DFT results

crystal, case, method, remark, O 1s XPS binding energy referred to the vacuum level of the surface before adsorption and calibrated to a single measured peak [eV], O 1s CLS relative to the substrate component [eV]
amorphous SiO2 bearing 4.1 OH groups per square nanometer, "surface O atom (bonded to Si, and to Hf of the adsorbate; 0.2 Å below the adsorbate-free surface's top heavy atom; one of 3 alike) beside the adsorbed product of the step O-H* + (O)2Hf(NEtMe)2* → (O)3Hf(NEtMe)* + HNEtMe (earlier: Hf(NEtMe)4 binds at O-H and loses NEtMe as HNEtMe, then the grafted group loses NEtMe as HNEtMe to another O-H), surface coverage 0.69 nm⁻²", HSE06 ΔSCF on r2SCAN+rVV10 geometries, "its lab check passed, but had no case like this; one small patch, and a learned potential made the glass; the surface is metastable, as it has a lower form; the product may have lower forms", 536.96, -1.21